Calculated properties

Q: What does HSE give for trigonal YInS2 [P-3m1]?
A: The calculated band gap E_g is 0.73 eV.

Task: estimate the r²SCAN result for Li4La7Sb5O24 [R3].
Answer: calculated band gap E_g 4.23 eV

Q: What does r²SCAN give for monoclinic CaAc2HfS6 [P2_1/c]?
A: The calculated band gap E_g is 2.56 eV.

Task: estimate the r²SCAN result for tetragonal CeSbN [P4/nmm].
Answer: calculated band gap E_g 0.00 eV

Q: What does HSE give for cubic Zn4SI6 [F-43m]?
A: The calculated band gap E_g is 3.03 eV.

Task: estimate the HSE result for tetragonal BaAg2As4 [I4/mmm].
Answer: calculated band gap E_g 0.00 eV

Task: estimate the G0W0 with spin-orbit coupling result for K2GaAlTe4 [I-42m].
Answer: calculated band gap E_g 2.29 eV

Q: What does evGW0 give for RbAsSe2 [P-1]?
A: The calculated band gap E_g is 2.83 eV.

Q: What does DD-r²SCANH with spin-orbit coupling give for monoclinic PbO [P2_1/c]?
A: The calculated band gap E_g is 3.10 eV.
Experimentally, PbO (phase not stated) has a band gap of 2.0 eV.

Q: What does HSE give for tetragonal RaGaBO4 [I-4]?
A: The calculated band gap E_g is 5.50 eV.

Task: estimate the r²SCAN result for cubic ScRh2In [Fm-3m].
Answer: calculated band gap E_g 0.00 eV

Task: estimate the HSE result for rhombohedral MgInS2Br [R-3m].
Answer: calculated band gap E_g 2.58 eV

Task: estimate the HSE result for orthorhombic BeCO3 [Ama2].
Answer: calculated band gap E_g 7.82 eV

Task: estimate the HSE result for cubic LiBH4 [F-43m].
Answer: calculated band gap E_g 7.74 eV

Task: estimate the r²SCAN result for hexagonal Ti2PbC [P6_3/mmc].
Answer: calculated band gap E_g 0.00 eV

Task: estimate the HSE result for monoclinic Sn3O4 [C2/m].
Answer: calculated band gap E_g 1.88 eV
As measured, Sn3O4 (phase not stated) has an optical gap of 2.62 eV (hydrothermally grown microspheres).

Q: What does HSE give for Ca2PI [R-3m]?
A: The calculated band gap E_g is 2.35 eV.

Q: What does r²SCAN give for YbY2Th2 [R-3m]?
A: The calculated band gap E_g is 0.00 eV.

Q: What does HSE give for orthorhombic CsGaOCl2 [Pbcm]?
A: The calculated band gap E_g is 5.55 eV.

Task: estimate the HSE result for triclinic Hg3Sb2O2F8 [P-1].
Answer: calculated band gap E_g 1.85 eV

Task: estimate the HSE result for InAl3(BO3)4 [R32].
Answer: calculated band gap E_g 4.88 eV

Q: What does HSE give for rhombohedral ThMgH6 [R-3m]?
A: The calculated band gap E_g is 3.38 eV.

Q: What does HSE give for Na3Cu3As2 [R-3m]?
A: The calculated band gap E_g is 0.88 eV.

Task: estimate the r²SCAN result for hexagonal La2Cu2Cl [P-6m2].
Answer: calculated band gap E_g 0.00 eV